Simulation summary

With r2SCAN+rVV10 shifted to the HSE06 gap, we obtain for CsPaSb₂ in R-3m a calculated blueshift of the absorption onset from the bandgap of 0.16 eV, a direct-transition absorption onset at α = 10 × 10⁴ cm⁻¹ of 1.71 eV, an α_dir(589 nm) of 20 per μm and a photovoltaic efficiency limit of a 0.5 μm film from direct optical transitions of 26.7 %.